At the optB88-vdW//rev-vdW-DF2 level, the reaction SiCl2* → SiCl* + Cl* on Si-terminated Mo3Si(110) (remark: not checked against measurements) shows a ΔE_rxn (species adsorbed separately) of 0.05 eV.
At the PBE0-D3(BJ) level, gaseous ZrF4(NCMe) (NCMe: acetonitrile) shows an electric dipole moment of 8.64 D, a HOMO energy level of -10.76 eV, a calculated E_LUMO − E_HOMO of 9.76 eV, a ZPE of 144.3 kJ/mol, an absolute entropy at 298 K (standard state) of 438 J/(mol K) and a harmonic frequency of the strongest IR band of 654 cm-1.
According to transition-state theory on rev-vdW-DF2//r2SCAN+rVV10, RuO4 adsorbed on a full inhibitor layer of (dimethylamino)trimethylsilane (bound by SiMe3(NMe2) → SiC5H14N* + ½ H2; 1.9 per nm²) on bare Ru(0001) (1.57 nm² cell) (remark: not checked against measurements; the inhibitors move aside, over an unknown barrier; with estimated vibrations) has an Arrhenius activation energy of molecular desorption at 250 °C of 2.08 eV, a log10 of the first-order rate constant for molecular desorption in s⁻¹ at 150 °C of -7.0, a log10 of the first-order rate constant for molecular desorption in s⁻¹ at 250 °C of -2.3 and a log10 of the first-order rate constant for molecular desorption in s⁻¹ at 350 °C of 0.9.
According to scalar-relativistic LDA, a pair of neutral N and Mo atoms in vacuum (lowest electronic state found, classical scattering by the repulsive part of the potential, by centre-of-mass energy) (remark: not checked against measurements) has a diffusion cross section at 100 eV of 2.40 Å², a diffusion cross section at 300 eV of 1.50 Å², a diffusion cross section at 1000 eV of 0.737 Å² and a diffusion cross section at 3000 eV of 0.328 Å².
According to r2SCAN+rVV10, Zr(NEtMe)4 adsorbed on bare MgO(100) (coverage 0.71 per nm², intact) has a shortest adsorbate–surface N–Mg distance of 2.39 Å, a shortest adsorbate–surface Zr–O distance of 2.28 Å, a largest change in zirconium-nitrogen bond length on adsorption of 0.114 Å, a largest change in carbon-nitrogen bond length on adsorption of 0.019 Å and a largest change in carbon-hydrogen bond length on adsorption of 0.013 Å.
At the r2SCAN+rVV10 level, polar orthorhombic Hf0.5Zr0.5O2 (space group Pca2_1) with 12.5% of the cations replaced by La and 6.25% by W (stress-free, one quasi-random Hf13Zr13La4W2O64 cell) shows a ⟨ε^S⟩, static relative permittivity of 28.1, a static relative permittivity εr along the long axis a at constant strain of 22.0, a static relative permittivity εr along the b axis at constant strain of 32.1 and a polar-axis (c) static dielectric constant, strain-clamped of 30.2.
At the HISS level, a vacant oxygen site (VO) in monoclinic Ga2O3 (on the O site with 3 Ga neighbours at a mean 1.91 Å, net spin 1 μB at charge +1 and 0 μB at charge 0, in a metastable form at charge 0) (remark: one charge is never the lowest (negative U); this method missed its lab check) shows a donor level (1+/0) above Ev of 3.58 eV and a donor level (1+/0) below Ec of 1.81 eV.
At the scalar-relativistic MP2 level, a pair of neutral Ga and Ir atoms in vacuum (lowest electronic state found, head-on collision, by centre-of-mass energy) (remark: not checked against measurements; lacks spin-orbit coupling, which matters here) shows a closest-approach distance at 1 eV of 1.754 Å, a closest-approach distance at 3 eV of 1.690 Å, a closest-approach distance at 10 eV of 1.553 Å, a closest-approach distance at 30 eV of 1.366 Å and a closest-approach distance at 100 eV of 1.121 Å.
According to r2SCAN-D4//ωB97X-D3(BJ), the gas-phase dissociative ionization e⁻ + Sc(NH2)3 → Sc(NH2)2 + NH2⁺ + 2 e⁻ (remark: not checked against measurements) has a 0 K thermochemical limit for the reaction of 15.30 eV.
At the a collision-limit estimate on PBE0-D3(BJ) level, the gas-phase reaction ZnCl(NH2) → Zn(NH2) + Cl (remark: not checked against measurements) shows an upper-bound log10 k(p→∞) at 200 °C, with k in s⁻¹ of -32.1, an upper-bound log10 k(p→∞) at 300 °C, with k in s⁻¹ of -23.6 and an upper-bound log10 k(p→∞) at 400 °C, with k in s⁻¹ of -17.7.
According to ωB97M-V without VV10//ωB97X-D3(BJ), gaseous SbCl2(SMe) (name: dichloro(methanethiolato)antimony) has a μ of 1.29 D.
According to harmonic transition-state theory on RPBE//rev-vdW-DF2, the reaction Ti(CH3)(Cp)* → Ti(Cp)* + CH3* on Al-terminated Al3Ti(110) has a log10 k_fwd (s⁻¹) at 200 °C of 11.3, a log10 k_fwd (s⁻¹) at 300 °C of 11.5, a log10 k_fwd (s⁻¹) at 400 °C of 11.7 and a 300 °C reverse rate constant per site at unit coverages, log10(k/s⁻¹) of 6.0.
At the ωB97M-V//r2SCAN+rVV10 level, the reaction C2H3O2* + H2O → AcOH + OH* at a full inhibitor layer of acetic acid (bound by AcOH + OH* → C2H3O2* + H2O; 3.9 per nm²) on amorphous Ta2O5 film surface with an areal OH density of 4.7/nm² (1.27 nm² cell) (remark: r2SCAN+rVV10 missed its lab check on layers' densities and losses; one patch of a glass that a learned potential made; the reference surface relaxed to a lower form; the slab has a lower form) shows an ETS relative to the separated reactants of -0.73 eV, a reaction energy before product desorption, relative to the separated reactants of -0.76 eV, a reaction energy between isolated reactants and isolated products of 0.63 eV and a desorption energy of the gaseous by-product of 1.39 eV.
According to HSE06 on r2SCAN geometries, InP (F-43m) with Cd on 3.12% of the In sites (6.1×10²⁰ cm⁻³) (periodic array of neutral dopants, at the undoped r2SCAN+rVV10 lattice, no spin-orbit coupling) (remark: not checked against measurements) has a shift of the valence band maximum on doping, referenced to the host atomic cores of 0.096 eV, a remaining spectral weight at the top of the valence band of 97 %, a Cd-projected weight of the valence-band edge of 2.0 %, a CBM energy of the doped crystal relative to the pristine CBM, after alignment at the host cores of 0.060 eV, a spectral weight retained by the conduction band edge of 99 % and a Cd character of the CBM of 0.7 %.
At the r2SCAN on r2SCAN+rVV10 geometries level, a (0001) slab in vacuum with 4 cation layers cleaved from bulk wurtzite ZnO (space group P6_3mc) (bare, faces named by its polarization as cut) (remark: not checked against measurements; the film left that phase as it relaxed, and what it became depends on the search) shows a surface excess energy per unit area relative to the parent crystal, averaged over both sides of 1.263 J/m², a total energy minus that of bulk wurtzite (B4, P63mc) of 356.2 meV per cation and a vacuum level on the side the polarization points toward minus that on the opposite side of 0.00 eV.
According to transition-state theory with Eckart tunneling on PBE0-D3(BJ)//ωB97X-D3(BJ), the oxidative addition CuCl(g) + N2H4(g) → Cu(NH2)2Cl(g) (remark: the same calculation in ωB97M-V missed its lab check on rates; spin-contaminated; may be far slower at low pressure; the pair may be trapped as a complex) has a log10 of the bimolecular rate constant in cm³/(molecule·s) at 100 °C (high-pressure limit) of -13.8, a log10 of the bimolecular rate constant in cm³/(molecule·s) at 200 °C (high-pressure limit) of -13.7, a log10 of the bimolecular rate constant in cm³/(molecule·s) at 300 °C (high-pressure limit) of -13.6 and a log10 of the bimolecular rate constant in cm³/(molecule·s) at 400 °C (high-pressure limit) of -13.5.
According to DFT-LDA, scandium-doped wurtzite AlN (25% of cation sites) with dopants only in alternate basal planes (stress-free, Al36Sc12N48 cell) (remark: the same calculation in r2SCAN+rVV10 missed its lab check) has an ε∞ perpendicular to c of 5.20 and a high-frequency dielectric constant parallel to the c axis of 5.33.
At the ωB97X-D3(BJ) level, gaseous NbBr3⁻ (quartet, anion of: niobium tribromide) shows a Nb Hirshfeld charge of 0.17 e, a Hirshfeld atomic charge of each Br of -0.39 e, a spin population (Hirshfeld) of the niobium atom of 2.71 and a Hirshfeld spin population ρ_spin of each Br of 0.10.
According to r2SCAN+rVV10, an M-phase (P21/c) Hf0.5Zr0.5O2 (011) film with 8 layers of metal ions and vacuum on both sides (Hf and Zr in alternate planes, with 1 × (O replaced by NH) on each face per 38 Å² cell) (remark: not checked against measurements; sensitive to the arrangement of H) has a ⟨d(NH–cation)⟩ for NH shared by 3 cations (lower-vacuum-level surface) of 2.32 Å, a mean net charge per NH from Bader analysis (bound to 3 cations, lower-vacuum-level face) of -1.23 e, a mean M–(μ_2-O) bond distance on the face with the lower vacuum energy level of 1.98 Å, an average Bader charge of 2-fold cation-coordinated oxygen at the lower-vacuum-level surface of -1.22 e, a mean M–(μ_3-O) bond distance on the face with the lower vacuum energy level of 2.11 Å and an average Bader charge of 3-fold cation-coordinated oxygen at the lower-vacuum-level surface of -1.32 e.
According to transition-state theory on optB88-vdW//r2SCAN+rVV10, the reaction PCl3 → PCl2* + Cl* on clean Ge(100)-p(2×2) with buckled dimers (1.28 nm² cell, gas at 10 Pa) (remark: r2SCAN+rVV10 missed its lab check on sticking probabilities; a by-product's leaving isn't counted; a lower path may exist; the product can fall back, so it assumes a further step that takes 1 s) has a log10 of the net turnover frequency in s⁻¹ at 150 °C, neglecting competing reactions of 4.3, a log10 of the net turnover frequency in s⁻¹ at 250 °C, neglecting competing reactions of 4.3, a log10 of the net turnover frequency in s⁻¹ at 350 °C, neglecting competing reactions of 3.7 and a log10 of the net turnover frequency in s⁻¹ at 450 °C, neglecting competing reactions of 1.8.
At the PBE0-D3(BJ)/SMD//B3LYP-D4 level, the aqueous cleavage of the Zn-O bond of Zn(OH)(H2O)2-OZn(OH)(H2O)2 (a cluster model of an oxide of In, Ga, Zn or Sn, such as IGZO or ITO) by F⁻ (3 further explicit waters, etchant at 1 mol/L, a path on which the metal first binds the new group) (remark: this method missed its lab check; the change with temperature is unreliable; the metal has fewer neighbors than in many solids, so may react far more easily than its film; the metal may hold too few waters; ωB97M-V's barriers on metals are below measured ones; forms with a further bridge, which can be much lower, were left out) shows a per-bond log10 TST rate (rate in s⁻¹) for 1 M etchant at T = 80 °C of 7.5.
At the scalar-relativistic r2SCAN level, a pair of neutral S and Ta atoms in vacuum (lowest electronic state found, head-on collision, by centre-of-mass energy) (remark: not checked against measurements; lacks spin-orbit coupling, which matters here) shows a closest-approach distance at 1 eV of 1.637 Å, a closest-approach distance at 3 eV of 1.592 Å, a closest-approach distance at 10 eV of 1.480 Å, a closest-approach distance at 30 eV of 1.304 Å, a closest-approach distance at 100 eV of 1.046 Å and a closest-approach distance at 300 eV of 0.812 Å.
According to rev-vdW-DF2, the reaction Si2* → 2 Si* on Si-terminated tetragonal MoSi2(112) (remark: the saddle has no imaginary mode on a rigid slab; the surface itself rearranges) has a d(Si–Si) at the saddle point for the bond being cleaved of 3.25 Å, a transition-state net Bader charge of the adsorbate of 0.16 e and a ΔZPE‡ (forward) of -0.02 eV.
According to scalar-relativistic r2SCAN, a pair of neutral Ti and W atoms in vacuum (lowest electronic state found, spin-unrestricted) has a mean-square total spin ⟨S²⟩ at a distance of 0.3 Å of 2.02, a mean-square total spin ⟨S²⟩ at a distance of 0.35 Å of 0.00, a mean-square total spin ⟨S²⟩ at a distance of 0.4 Å of 0.00, a mean-square total spin ⟨S²⟩ at a distance of 0.45 Å of 0.00, a mean-square total spin ⟨S²⟩ at a distance of 0.5 Å of 0.00 and a mean-square total spin ⟨S²⟩ at a distance of 0.6 Å of 0.00.